Formula, Space group, System, Theory, Remark, Result, measured
potassium bismuth oxide KBiO3, "Pn-3, #201", -, HISS, -, theoretical widest gap near the Fermi level 2.868 eV; theoretical gap between filled and empty levels 2.868 eV, KBiO3 (phase not stated): band gap = 2.04 eV
Ba-Rh compound Ba2Rh, "P-3m1, #164", "neutral Rh self-interstitial, in the rhodium-rich limit, using a cell of 36 atoms", HSE06, doubtful: it includes the strain energy of another functional's geometry, formation energy 0.41 eV, -